| compound | symmetry | system | theory | volume per atom [A^3/atom] |
|---|---|---|---|---|
| Sb3GaSeS3Te2 | Cm | - | rVV10 | 28.0 |
| Mg3ZnO4 | R-3m | +1.6% uniaxial strain along [1-100] | PBEsol | 9.5 |
| Be3ZnS3Se | P3m1 | - | r2SCAN+SOC | 16.4 |
| In₃Ga₃P₄Sb₂ | P3m1 | - | PBEsol | 25.5 |
| Ge₉Si | I4̄ | - | GAM | 24.4 |
| intermetallic Hf₅Pd | P4/mmm | - | vdW-DF3-opt1 | 20.1 |
| intermetallic HfScAu₈Zn₂ | P1̄ | - | PBEsol | 17.0 |
| intermetallic Ca₂ZnGa | Fm3̄m | - | WC | 23.5 |